Simulation summary

6H-SiC in P63mc (started as P63mc (form 1)) was studied in GFN1-xTB (tight binding), where its energy per atom referenced to the R3m structure equals -2.84 meV per atom.